Computed values

the attack of NH3(aq) that breaks the Si–N bond of SiF3-NHSiH3 (a cluster representing silicon nitride) (3 additional explicit water molecules, 1 M etchant, associative mechanism) was studied in ωB97M-V/C-PCM//B3LYP-D4 (remark: this method missed its lab check), where its Gibbs free energy of the fourth transition state (Si-N bond cleavage) relative to the separated reactants at 25 °C equals -6.4 kJ mol⁻¹ and its Gibbs free energy of the product complex relative to the separated reactants at 25 °C equals -28.4 kJ mol⁻¹.
H2SO4-facilitated water attack on cluster-modeled SiO2 (SiF3-OSiH3) with Si-O bond rupture in an aqueous medium (associative route in 1 M pre-associated etchant with 3 extra explicit solvent waters) was studied in PBE0-D3(BJ)/SMD//B3LYP-D4 (remark: this method missed its lab check; no saddle was found, so a constrained structure stands in for it), where its Gibbs free energy of the fourth transition state (Si-O bond cleavage) relative to the separated reactants at 25 °C equals 44.8 kJ mol⁻¹.